CoNiCuAl3 intermetallic in P3m1, No. 156, -0.8% equibiaxial strain in (11-20)
functional: PBEsol
density of states N(E) averaged over approximately E_F ± 0.2 eV: 0.420 states/eV per atom
isotropically averaged Drude plasma energy: 5.041 eV
ρ_0λ averaged over transport directions: 11.26 10⁻¹⁶ Ω m²
E_strain: 1.630 meV per atom
⟨σ_∥⟩ (tension positive): -2.758 GPa